First-principles data

With r2SCAN meta-GGA, we obtain for monoclinic Ga₂Mg₃Sr in #12 (remark: −0.63 eV and −0.72 eV on other faces) an adsorption energy of Cl less that of OH by r2SCAN of -0.931 eV.